{"compound": "Hf₆N₅", "space_group": "C2/m", "method": "r2SCAN+rVV10", "volume per atom [Å^3/atom]": 12.5}
{"compound": "TbVO3", "space_group": "Pnma", "method": "HSE", "remark": "4f levels left out", "computed band gap [eV]": 2.79}
{"compound": "CrRb₂S₃", "space_group": "C2/c", "method": "r2SCAN+rVV10", "remark": "the magnetic order is undecided", "total magnetic moment per atom [μ_B/atom]": 0.33}
{"compound": "KAg2AsSe4", "space_group": "I-42m", "method": "r2SCAN+rVV10", "calculated density [g/cm3]": 5.10, "energy relative to competing phases [meV/atom]": 17, "cohesive energy [eV atom⁻¹]": 3.03}